DFT results

Within transition-state theory on r2SCAN+rVV10, the reaction O-[C6H15Si]* + MoCl5 → O-MoCl4* + [C6H15Si]Cl at a full inhibitor layer of butyl(dimethylamino)dimethylsilane (bound by SiMe2(nBu)(NMe2) + H* → SiC6H15* + C2H7N; 2.1 per nm²) on amorphous SiO2 with 4.1 OH per nm² (1.45 nm² cell, gas at 10 Pa) (remark: not checked against measurements; an unconfirmed saddle; one patch of a glass that a learned potential made; the slab has a lower form; with estimated vibrations) is found to have a log10 of the frequency factor for reaction of the adsorbed molecule in s⁻¹ at 400 °C of 12.2 and a log k (base 10, k in s⁻¹) for the surface reaction from the adsorbed state at 400 °C of -4.9.
The reaction Ru(EtCp)2 → C14H17Ru* + H* (by C-H scission; Ru(EtCp)2 = bis(ethylcyclopentadienyl)ruthenium) at a full inhibitor layer of butanal (bound by butanal → C4H7O* + ½ H2; 3.8 per nm²), less one molecule per cell, on bare Ru(0001) (1.57 nm² cell, gas at 10 Pa) was studied in transition-state theory on r2SCAN+rVV10 (remark: not checked against measurements; the inhibitors move aside, over an unknown barrier; with estimated vibrations), where its log10 of the frequency factor for reaction of the adsorbed molecule in s⁻¹ at 250 °C equals 12.8, its log k (base 10, k in s⁻¹) for the surface reaction from the adsorbed state at 250 °C equals 13.0, its log10 of the reverse rate constant in s⁻¹ at 250 °C equals 6.2 and its log10 of the reaction probability at 250 °C equals 0.0.
Within transition-state theory on r2SCAN+rVV10, the reaction SiH(NMe2)3 → SiH(NMe2)2* + NMe2* (SiH(NMe2)3 = tris(dimethylamino)silane) on bare W(110) (1.13 nm² cell, gas at 10 Pa) (remark: this method missed its lab check on sticking probabilities; with estimated vibrations) is found to have a log10 of the frequency factor for reaction of the adsorbed molecule in s⁻¹ at 250 °C of 13.6 and a log k (base 10, k in s⁻¹) for the surface reaction from the adsorbed state at 250 °C of 11.3.